Calculated properties

1. wurtzite CdS (P63mc), Ir on Cd's site: HSE06 shortest Ir–S bond length, q = +2 2.25 Å, displacement of Ir from the lattice site in charge state +2 0.09 Å